Calculations on a Zn atom (neighbours O at 1.98, 1.98 and 1.99 Å; H at 1.67 Å; nearest metal Zn at 3.15 Å; 1.67 Å from the defect) at an O vacancy with one H 2.4 Å away (charge -1; as H on metal; the missing O was bonded to 1 In, 1 Ga and 2 Zn; the metals nearest to the vacant site are In at 1.7 Å, In at 1.9 Å, Ga at 2.5 Å, In at 2.5 Å and In at 3.4 Å) in amorphous InGaZnO_x (In/Ga/Zn molar ratio 3/2/1) with HSE06 on r²SCAN geometries (remark: such values missed their lab check; a learned potential made the glass; it may ionize in a larger cell; metals trap two of the electrons, and in HSE06 such forms are almost never as stable as charge +1) yield a quadrupole coupling C_Q of ⁶⁷Zn of -13.4 MHz and a field-gradient asymmetry η of 0.22. Calculations on a Zn atom (bonded to 4 O at 1.96 to 2.01 Å) (the lower in coupling of 2 such) in In-Zn-O in the amorphous phase (In:Zn at. ratio 1:2) (melt-quench model no. 6, without defects) with DFT (r2SCAN) (remark: such values missed their lab check; a learned potential made the glass) yield a quadrupole coupling C_Q of ⁶⁷Zn of -10.4 MHz and a field-gradient asymmetry η of 0.49. With LAK on r²SCAN geometries, we obtain for a Zn atom (neighbours O at 1.89, 2.00 and 2.02 Å; H at 1.65 Å; nearest metal Zn at 2.90 Å; 1.65 Å from the defect) at an O vacancy holding one H (charge +1; as H on metal; the missing O was bonded to 1 In, 1 Ga and 2 Zn; nearest metals Zn at 1.9 Å, Zn at 2.0 Å, Ga at 2.4 Å, In at 2.4 Å and Zn at 2.9 Å) in amorphous In-Ga-Zn oxide (In:Ga:Zn = 1:3:6) (remark: such values missed their lab check; a learned potential made the glass) a quadrupole coupling C_Q of ⁶⁷Zn of 18.1 MHz and a field-gradient asymmetry η of 0.74. With LAK on r²SCAN geometries, we obtain for a Zn atom (bonded to 4 O; 3.60 Å from the defect) at interstitial H (charge -1; as a hydroxyl; nearest metals Zn at 2.1 Å, Zn at 2.4 Å, In at 2.7 Å, In at 2.8 Å and In at 2.9 Å) in In-Zn-O in the amorphous phase (In:Zn at. ratio 2:1) (remark: such values missed their lab check; a learned potential made the glass; it may ionize in a larger cell; metals trap two of the electrons, and in HSE06 such forms are almost never as stable as charge +1) a quadrupole coupling C_Q of ⁶⁷Zn of -22.6 MHz. With DFT (r2SCAN), we obtain for a Zn atom (bonded to 4 O at 1.92 to 2.10 Å) in amorphous In-Ga-Zn oxide (In:Ga:Zn = 2:1:3) (defect-free, quenched sample 3) (remark: such values missed their lab check; a learned potential made the glass) a quadrupole coupling C_Q of ⁶⁷Zn of -24.6 MHz and a field-gradient asymmetry η of 0.39. With HSE06 on r²SCAN geometries, we obtain for a Zn atom (bonded to 4 O at 1.94 to 2.03 Å) (the higher in coupling of 2 such) in Ga-Zn-O in the amorphous phase (Ga:Zn at. ratio 1:5) (melt-quench model no. 5, without defects) (remark: such values missed their lab check; a learned potential made the glass) a quadrupole coupling C_Q of ⁶⁷Zn of 24.2 MHz. Calculations on a Zn atom (bonded to 4 O at 1.93 to 1.98 Å) in In-Zn-O in the amorphous phase (In:Zn at. ratio 5:1) (melt-quench model no. 7, without defects) with DFT (r2SCAN) (remark: such values missed their lab check; a learned potential made the glass) yield a quadrupole coupling C_Q of ⁶⁷Zn of 11.8 MHz and a field-gradient asymmetry η of 0.50. Calculations on a Zn atom (bonded to 4 O; 2.51 Å from the defect) at interstitial H (charge -1; as a hydroxyl; nearest metals Zn at 2.5 Å, Zn at 2.5 Å, Zn at 2.6 Å, Zn at 2.7 Å and In at 2.9 Å) in In-Zn-O in the amorphous phase (In:Zn at. ratio 1:5) with DFT (r2SCAN) (remark: such values missed their lab check; a learned potential made the glass; it may ionize in a larger cell; metals trap two of the electrons, and in HSE06 such forms are almost never as stable as charge +1; includes a lasting rearrangement of the glass) yield a quadrupole coupling C_Q of ⁶⁷Zn of 20.6 MHz and a field-gradient asymmetry η of 0.86. Calculations on a Zn atom (with a share of the trapped electrons; neighbours O at 1.92, 2.04 and 2.14 Å; nearest metal Ga at 2.35 Å; 2.36 Å from the defect) at an O vacancy holding one H (charge -1; as H on metal; the missing O was bonded to 2 Ga and 1 Zn; nearest metals Ga at 1.8 Å, Ga at 1.8 Å, Zn at 2.4 Å, Zn at 3.0 Å and Zn at 3.3 Å) in Ga-Zn-O in the amorphous phase (Ga:Zn at. ratio 1:1) with DFT (r2SCAN) (remark: such values missed their lab check; a learned potential made the glass; metals trap two of the electrons) yield a quadrupole coupling C_Q of ⁶⁷Zn of -21.7 MHz and a field-gradient asymmetry η of 0.73. Calculations on a Zn atom (bonded to 4 O; 3.43 Å from the defect) at an O vacancy holding one H (charge -1; as H on metal; the missing O was bonded to 1 In, 1 Ga and 1 Zn; nearest metals Zn at 1.5 Å, Ga at 1.8 Å, In at 2.0 Å, Ga at 2.7 Å and Zn at 3.5 Å) in amorphous In-Ga-Zn oxide (In:Ga:Zn = 2:1:1) with LAK on r²SCAN geometries (remark: such values missed their lab check; a learned potential made the glass; the structure isn't a minimum in HSE06; it may ionize in a larger cell; metals trap two of the electrons, and in HSE06 such forms are almost never as stable as charge +1) yield a quadrupole coupling C_Q of ⁶⁷Zn of -22.1 MHz. With HSE06 on r²SCAN geometries, we obtain for a Zn atom (with a share of the trapped electrons; neighbours O at 1.98 and 1.99 Å; nearest metal In at 2.55 Å; 5.41 Å from the defect) at interstitial H (charge -1; as a hydroxyl; nearest metals Ga at 2.5 Å, In at 2.7 Å, Ga at 2.7 Å, In at 2.9 Å and Ga at 3.1 Å) in amorphous InGaZnO_x (In/Ga/Zn molar ratio 3/1/1) (remark: such values missed their lab check; a learned potential made the glass; it may ionize in a larger cell; metals trap two of the electrons, and in HSE06 such forms are almost never as stable as charge +1; includes a lasting rearrangement of the glass) a quadrupole coupling C_Q of ⁶⁷Zn of 34.1 MHz and a field-gradient asymmetry η of 0.13. Calculations on a Zn atom (bonded to 4 O; 3.30 Å from the defect) at an O vacancy (charge 0; the missing O was bonded to 1 In and 2 Ga; nearest metals Ga at 1.3 Å, In at 1.9 Å, Ga at 2.0 Å, Zn at 3.3 Å and Ga at 3.4 Å) in amorphous InGaZnO_x (In/Ga/Zn molar ratio 1/4/1) with HSE06 on r²SCAN geometries (remark: such values missed their lab check; a learned potential made the glass) yield a quadrupole coupling C_Q of ⁶⁷Zn of -26.5 MHz. With HSE06 on r²SCAN geometries, we obtain for a Zn atom (bonded to 4 O; 2.47 Å from the defect) at two interstitial H from a split H2 (charge 0; as one H on metal and a hydroxyl; the metals nearest to either H are Zn at 1.7 Å, In at 2.1 Å, Zn at 2.5 Å, Zn at 2.5 Å and In at 2.7 Å) in amorphous InGaZnO4 cooled from the melt at 270 K/ps (remark: such values missed their lab check; a learned potential made the glass) a quadrupole coupling C_Q of ⁶⁷Zn of -21.6 MHz. Calculations on a Zn atom (bonded to 4 O; 2.49 Å from the defect) at interstitial H (charge +1; as a hydroxyl; nearest metals Zn at 2.5 Å, Zn at 2.5 Å, In at 2.7 Å, In at 3.0 Å and In at 3.0 Å) in In-Zn-O in the amorphous phase (In:Zn at. ratio 1:1) with LAK on r²SCAN geometries (remark: such values missed their lab check; a learned potential made the glass) yield a quadrupole coupling C_Q of ⁶⁷Zn of -16.0 MHz. Calculations on a Zn atom (bonded to 4 O; 3.61 Å from the defect) at interstitial H (charge -1; as a hydroxyl; nearest metals Ga at 2.3 Å, Ga at 2.5 Å, Ga at 2.5 Å, Zn at 3.0 Å and Zn at 3.5 Å) in amorphous Ga-Zn oxide (Ga:Zn = 1:2) with LAK on r²SCAN geometries (remark: such values missed their lab check; a learned potential made the glass; metals trap two of the electrons, and in HSE06 such forms are almost never as stable as charge +1) yield a quadrupole coupling C_Q of ⁶⁷Zn of -13.9 MHz. With DFT (r2SCAN), we obtain for a Zn atom (bonded to 4 O at 1.94 to 2.01 Å) in Ga-Zn-O in the amorphous phase (Ga:Zn at. ratio 2:1) (melt-quench model no. 4, without defects) (remark: such values missed their lab check; a learned potential made the glass) a quadrupole coupling C_Q of ⁶⁷Zn of 8.8 MHz and a field-gradient asymmetry η of 0.31. With HSE06 on r²SCAN geometries, we obtain for a Zn atom (bonded to 4 O; 2.44 Å from the defect) at interstitial H (charge +1; as a hydroxyl; nearest metals Ga at 2.4 Å, Zn at 2.4 Å, Ga at 2.9 Å, Zn at 3.0 Å and In at 3.3 Å) in amorphous In-Ga-Zn oxide (In:Ga:Zn = 2:1:2) (remark: such values missed their lab check; a learned potential made the glass) a quadrupole coupling C_Q of ⁶⁷Zn of -18.8 MHz. Calculations on a Zn atom (bonded to 4 O; 3.99 Å from the defect) (the lower in coupling of 2 such) at interstitial H (charge -1; as H on metal; nearest metals Ga at 1.6 Å, In at 2.2 Å, Zn at 2.6 Å, Zn at 2.7 Å and Ga at 3.6 Å) in amorphous InGaZnO_x (In/Ga/Zn molar ratio 1/1/2) with LAK on r²SCAN geometries (remark: such values missed their lab check; a learned potential made the glass; usually not the lowest form at this charge; includes a lasting rearrangement of the glass) yield a quadrupole coupling C_Q of ⁶⁷Zn of -20.1 MHz. Calculations on a Zn atom (bonded to 4 O at 1.89 to 2.14 Å) in amorphous In-Ga-Zn oxide (In:Ga:Zn = 1:1:4) (defect-free, quenched sample 5) with DFT (r2SCAN) (remark: such values missed their lab check; a learned potential made the glass) yield a quadrupole coupling C_Q of ⁶⁷Zn of -29.0 MHz and a field-gradient asymmetry η of 0.70. With LAK on r²SCAN geometries, we obtain for a Zn atom (bonded to 4 O; 3.26 Å from the defect) at interstitial H (charge +1; as a hydroxyl; nearest metals Ga at 2.6 Å, In at 2.7 Å, In at 2.8 Å, In at 2.9 Å and Zn at 3.3 Å) in amorphous InGaZnO_x (In/Ga/Zn molar ratio 5/1/6) (remark: such values missed their lab check; a learned potential made the glass; the sign means little, as η is near 1) a quadrupole coupling C_Q of ⁶⁷Zn of 17.3 MHz. With HSE06 on r²SCAN geometries, we obtain for a Zn atom (bonded to 4 O at 1.91 to 2.01 Å) in amorphous In-Zn oxide (In:Zn = 1:3) (defect-free, quenched sample 6) (remark: such values missed their lab check; a learned potential made the glass) a quadrupole coupling C_Q of ⁶⁷Zn of -19.9 MHz. With LAK on r²SCAN geometries, we obtain for a Zn atom (bonded to 4 O; 3.86 Å from the defect) at an O vacancy holding two H (charge 0; as two H on metals; the missing O was bonded to 3 In and 1 Zn; nearest metals In at 2.2 Å, Zn at 2.2 Å, In at 2.3 Å, In at 2.5 Å and Ga at 3.2 Å) in amorphous InGaZnO_x (In/Ga/Zn molar ratio 4/1/1) (remark: such values missed their lab check; a learned potential made the glass) a quadrupole coupling C_Q of ⁶⁷Zn of -27.0 MHz.